Computed values

monoclinic Ga4Al4N5As3 (space group Cm), neutral Al-site vacancy (V_Al) (next to 4 N), 32-atom simulation cell, with respect to the elemental phases
functional: HSE06
remark: doubtful: it includes the strain energy of another functional's geometry
defect formation energy: 0.90 eV

BaAs2P (space group C2/m), (001) surface, 4.5 Å film
functional: HSE06
electron affinity: 1.81 eV

orthorhombic Hf3Ni2Ge3 (space group Cmcm)
functional: optB86b-vdW
density of states within about 0.4 eV of the Fermi level: 0.536 states/eV per atom

trigonal WTiC2 (space group P31m), Ta replacing Ti (Ta_Ti) (3-fold site), 1 of 9 replaced
functional: HSE06
substitution energy: -0.05 eV

monoclinic Zr2TiSnTe8 (space group P2/m), I replacing Te (I_Te) (next to 1 Sn, 1 Ti and 1 Zr), 1 of 16 replaced
functional: HSE12s
density of states within about 0.4 eV of the Fermi level: 0.274 states/eV per atom

Ag2AlTe3 (space group Cc), (010) surface, 6.6 Å film
functional: LDA
density of states within about 0.2 eV of the Fermi level: 0.804 states/eV per atom

Hf2Mo3Ge4 (space group P21/c)
functional: HSE06
density of states within about 0.4 eV of the Fermi level: 0.489 states/eV per atom

Ti3Se4 (space group C2/m), (010) surface, 5.2 Å film
functional: r²SCAN
density of states within about 0.2 eV of the Fermi level: 0.573 states/eV per atom